Calculated properties

At the r2SCAN+rVV10 level, the molybdenum trioxide (100)/ScPtSb(110) interface shows a separation work of 1.39 J m⁻², a minimum interfacial distance of 1.97 Å and an interface dipole (ID) of 2.43 eV. At the r2SCAN with HSE06 band edges level, titanium nitride on a cadmium sulfide (10-10) substrate (remark: this method failed a lab check: a barrier's change between two contacts on one III–V crystal; this method failed a lab check: a barrier's change between two nitrides or other such compounds on Si or Ge) shows an electron Schottky barrier of 0.07 eV and a hole Schottky barrier of 2.09 eV. At the r2SCAN+rVV10 level, the Ti3B4(001)/sodium sulfide (110) interface (remark: this method failed a lab check: work of separation) shows a separation work of 1.03 J m⁻². At the HSE06 with spin–orbit coupling level, an indium arsenide/In0.5625Al0.125Ga0.3125As0.25Sb0.75 heterostructure, (001) orientation, at the in-plane lattice constant of GaSb shows a conduction band step from InAs to In0.5625Al0.125Ga0.3125As0.25Sb0.75 of 0.663 eV, a valence band step from In0.5625Al0.125Ga0.3125As0.25Sb0.75 to InAs of -0.551 eV, a calculated energy gap of InAs of 0.263 eV and a calculated energy gap of In0.5625Al0.125Ga0.3125As0.25Sb0.75 of 0.375 eV. According to r2SCAN+rVV10, Ti3C2Cl2/1L-MoS2 has an unrelaxed work of adhesion of 0.306 J m⁻², a sheet-to-surface distance of 3.191 Å, a WF of the contact of 4.537 eV and a change in vacuum level upon adsorption of the 2D material of 0.180 eV. According to DFT-r2SCAN, the crystalline NiTc/amorphous hafnium oxide interface, interfacial oxygen 4.5 nm⁻² (remark: a learned potential made the glass) has a work function Φ of the detached electrode of 5.632 eV and an unrelaxed W_sep of 2.334 J m⁻². According to r2SCAN+rVV10, the InGaSb2(100) [zincblende (110)]/calcium hexafluoroplatinate (01-12) interface has a separation work of 0.66 J m⁻², a minimum interfacial distance of 1.92 Å and an interface dipole (ID) of -0.82 eV. At the DFT-r2SCAN level, HfSi on H-terminated diamond(001) shows an interfacial energy σ of 2.22 J m⁻². According to r2SCAN+rVV10, the NdMg2(111)/rhombohedral indium monoselenide (0001) interface has a minimum interfacial distance of 2.55 Å and an interface dipole (ID) of -1.71 eV. At the r2SCAN+rVV10 level, the lanthanum oxychloride (001)/hexagonal cobalt(10-10) interface (remark: this method missed its lab check) shows a film ε∞,zz (z along the surface normal) of 3.95. According to r2SCAN+rVV10 with HSE06 band edges, a ceria(111)/hexagonal gallium nitride (0001)A stack has a valence band step from GaN to CeO2 of -0.74 eV and a conduction band step from GaN to CeO2 of -0.47 eV. At the r2SCAN+rVV10 level, F-43m GaN(110) on Fd-3m La2Zr2O7(110) shows a separation work of 1.01 J m⁻², a minimum interfacial distance of 1.89 Å and an interface dipole (ID) of 0.90 eV. At the r2SCAN+rVV10 level, the dysprosium oxide (110)/GeAsSe(001) interface shows a separation work of 0.42 J m⁻², a minimum interfacial distance of 2.81 Å and an interface dipole (ID) of -0.47 eV. According to r2SCAN+rVV10, Pd(111) on C-ended WC(0001) (tungsten carbide structure) has an ideal work of separation (W_sep) of 4.79 J m⁻², an effective work of adhesion min(W_sep, 2γ_metal) of 3.78 J m⁻², a contact angle of 0 degrees and a separation between the metal and substrate slabs of 1.57 Å. According to DFT-r2SCAN, GaN in F-43m, no. 216 (remark: a coarse k-mesh leaves it low) has a dielectric constant ε(∞) of 5.5. Experiment gives it an electronic permittivity of 5.35 (zinc blende, single crystal, 300 K). According to DFT-r2SCAN, Sn substituting for Ge or Si at the Si0.75Ge0.25/Si(001) heterointerface (incorporated dose: 0.42x10^14 at/cm2) (remark: the alloy is an ordered stand-in) has a solute segregation energy ΔE_seg referenced to a bulk-like site in Si of -0.02 eV, an E_seg (relative to bulk Si0.75Ge0.25) of -0.01 eV and a change in ΔEv and ΔEc (Si0.75Ge0.25 − Si) of 0.00 eV.